First-principles data

isolated Mg⁰–Te⁰ atom pair, lowest electronic state found, classical scattering, repulsive part of the potential, vs. center-of-mass energy by scalar-relativistic r2SCAN (remark: not checked against measurements; the basis may hold a barely bound electron too tightly) => momentum-transfer cross section (at 3000 eV) 0.544 Å²
otherwise bromine-covered silicon (001)-(2×1) surface, reaction SiH3CH3(g) → SiH2CH3* + H* (dissociative adsorption) at the two atoms of one dimer (bare Si and bare Si), slab model with a 2.36 nm² lateral cell by r2SCAN+rVV10 => Si-Si distance at the transition state (a bond that the reaction forms) 2.87 Å, H-Si distance at the transition state (a bond that the reaction forms) 1.56 Å, Si-H distance at the transition state (a bond that the reaction breaks) 1.85 Å, lower bound on the transition state's imaginary frequency 202 cm-1
gas-phase dissociative ionization e⁻ + SiEt2Cl2 → SiEt2Cl + Cl⁺ + 2 e⁻ by B2GP-PLYP-D3(BJ)//ωB97X-D3(BJ) (remark: not checked against measurements) => thermochemical threshold energy at 0 K 17.78 eV
clean TiN(100) surface, reaction Ru(tmm)(CO)3 → Ru(tmm)(CO)2* + CO* (Ru(tmm)(CO)3 = tricarbonyl(trimethylenemethane)ruthenium) at a full inhibitor layer of butanal (bound by butanal → C4H7O* + ½ H2; 5.6 per nm²), less one molecule per cell,, 1.78 nm² of surface per supercell by rev-vdW-DF2//r2SCAN+rVV10 (remark: not checked against measurements) => transition-state energy (relative to the separated reactants) 2.30 eV, activation barrier (from the adsorbed state) 2.61 eV, shift of the transition-state energy by the inhibitor (inhibited less uninhibited surface, each at its best site) 2.60 eV, reaction energy (from the separated reactants to the adsorbed products) 0.81 eV
Al-terminated C15 Al2La(111) with a flat, clean surface, cleaved so that the top layer lies 1.76 Å above the next layer, (La), 1×1 cell by DFT (r2SCAN) (remark: not checked against measurements) => fraction of electrons reflected into another band 0.19
O-vacancy defect in an a-In-Ga-O film composition of In:Ga = 1:1 (atomic), S8 (180-atom structural model) by HSE06 + transition-state theory with r2SCAN prefactors (remark: a learned potential made the glass; not checked against measurements) => log10 of the defect's diffusivity in cm²/s (at 100 °C, Fermi level at the conduction band minimum, with trapping at charge 0) -23.6, log10 of the defect's diffusivity in cm²/s (at 200 °C, Fermi level at the conduction band minimum, with trapping at charge 0) -18.8, log10 of the defect's diffusivity in cm²/s (at 300 °C, Fermi level at the conduction band minimum, with trapping at charge 0) -15.7, log10 of the defect's diffusivity in cm²/s (at 400 °C, Fermi level at the conduction band minimum, with trapping at charge 0) -13.5
non-crystalline InGaZnO4 formed by cooling at 270 kelvin per picosecond, O atom (bonded to 1 In, 2 Ga and 1 Zn at 1.91 to 2.25 Å), defect-free quenched configuration #5 by r2SCAN with semicore states (remark: such values missed their lab check; a learned potential made the glass; the sign means little, as η is near 1) => quadrupole coupling C_Q of ¹⁷O -2.24 MHz
α-alumina, P replacing Al (PAl), charge -3, spin 1/2, about C1 symmetry, nucleus: O with 3 Al at 1.82 to 1.87 Å and 1 P at 1.87 Å, 1.87 Å from the atom with the most spin by hybrid DFT (HSE06) (remark: this charge is never the stable one) => net p spin on the atom (in its PAW sphere) 0.045 electrons
polar orthorhombic Hf0.5Zr0.5O2 (space group 29) with a cation-site Ce fraction of 6.25%, (111) thin film, in-plane biaxial strain -1%, one Hf15Zr15Ce2O64 quasirandom supercell, homogeneous ferroelectric switching along the Pbcm path in which O²⁻ penetrates the cation planes by r2SCAN+rVV10 (remark: not checked against measurements) => switching barrier 141.5 meV per formula unit, energy of the reversed state relative to the start, with the dopants left in place 2.9 meV per formula unit, spontaneous polarization (half the charge switched along c) 67.3 μC/cm², spontaneous polarization (normal to the film) 39.7 μC/cm²
platinum (Fm-3m), unsupported nanowire of diameter 0.74 nm with its axis along [110], made, 8 atoms per period by r2SCAN on rescaled PBEsol geometries (remark: functionals differ widely on its moments; another spin state competes) => largest atomic magnetic moment 0.74 μB, lowest atomic magnetic moment (negative if opposed to the largest) 0.34 μB, net sum of the atomic magnetic moments (per 8-atom cell) 3.43 μB
a-Si3N4 with an areal density of 4.3 per nm² for NH2 and 4.3 per nm² for NH, reaction N-H* + Ru(tmm)(CO)3 → N-Ru(CO)3(tmm·H)* (Ru(tmm)(CO)3 = tricarbonyl(trimethylenemethane)ruthenium) at a full inhibitor layer of hexafluoroacetylacetone (enol) (bound by Hhfac + NH2* → C5HO2F6* + NH3; 1.7 per nm²), less one molecule per cell,, lateral cell area 1.16 nm², under 10 Pa of gas by transition-state theory on rev-vdW-DF2//r2SCAN+rVV10 (remark: not checked against measurements; its edge-sharing tetrahedra may be unusually reactive; one patch of a glass that a learned potential made; the slab has a lower form; with estimated vibrations) => Arrhenius activation energy of the reaction from the adsorbed state (250 °C) 1.03 eV, log10 of the rate constant of the reaction from the adsorbed state in s⁻¹ (250 °C) 3.0, log10 of the reverse rate constant in s⁻¹ (250 °C) 6.0, log10 of the forward rate per site in s⁻¹, ignoring the reverse reaction (250 °C) -5.1
interstitial F in the subsurface of Si-terminated CoSi2(111), 2.0 F/nm², most stable site at depth ≤ 2.58 Å by r2SCAN+rVV10 on rescaled rev-vdW-DF2 geometries (remark: the same calculation in rev-vdW-DF2 missed its lab check on pure metals; the thin clean slab is slightly more stable with its upper planes slid) => absorption energy (F taken from gaseous HF minus ½ H2, negative if exothermic) 2.50 eV, energy relative to F on the surface 3.76 eV